Simulation summary

Q: What does r2SCAN+rVV10 give for ZnBe₃Te₄ (space group P3m1)?
A: The net magnetic moment is 0.00 μB per atom.

Q: What does HSE06 give for LiSbO2 (space group C2/c)?
A: The calculated band gap is 2.77 eV.

Q: What does r2SCAN give for the (210) surface of IrPtSi (space group Pnma)?
A: The work function is 5.17 eV.

Q: What does our DFT code (PBE) give for the Pt₃Ag overlayer on Ir(111) (+2% strain, 180 °C)?
A: The d-band centre is -2.49 eV, the lowest exchange energy with the second layer is 0.89 eV, the C-O stretch of atop CO is 2055 cm⁻¹ and the CO coverage is 0.47 ML.

Q: What does PBEsol give for Si(111) terminated with 2/3 H and 1/3 I under +0.5% strain?
A: The grafting energy is -0.267 eV per site.

Q: What does PBE give for a (001)-oriented Zr₂Ir surface (space group I4/mmm)?
A: The surface energy is 1.86 J/m².

Task: estimate the rev-vdW-DF2 result for Ba₂AuI₂ (space group R3̄m).
Answer: formation energy -1.26 eV per atom

In the lab, MgS (Fm-3m) shows a density of 2.68 g/cm³ (cubic, theoretical density) and a cohesive energy of 4 eV per atom (from formation heats).
Task: estimate the r2SCAN result for rock-salt MgS (space group Fm-3m).
Answer: density 2.66 g/cm³, energy above competing phases -842 meV/atom and cohesive energy 4.01 eV/atom

Q: What does r2SCAN give for TiN: the TiN(001) surface with 1 Cl, 1 O and 1 Ti added, structure 81bd7a?
A: The energy from the start is -0.45 eV.

Task: estimate the B3LYP-D3(BJ) saddle energies with OrbMol vibrations in transition-state theory and a hole-coating simulation result for B(OMe)(NMe2)2, 400 °C.
Answer: log10 of the exposure that coats the hole, in Pa·s 5.10 and log10 of the slower surface's coated share -3.50

Task: estimate the VASP (PBEsol with hybrid band edges) result for GeO₂ doped to 10^16.3 cm⁻³ with gallium, grown at 800 °C in 10^−1 bar of hydrogen with the anion chemical potential a fraction 1 of the way from the anion-poor to the anion-rich limit, and subsequently annealed at 750 °C (remark: hydrogen from H2 or its compound with the anion, whichever gives it the lower chemical potential).
Answer: Fermi level at 300 K 0.558 eV, acceptor level 0.178 eV, log10 of the solubility per cm³ 17.96 and supersaturation -0.699 eV

Task: estimate the r2SCAN+rVV10 result for BaInSiH (space group R3m).
Answer: volume 23.8 Å³ per atom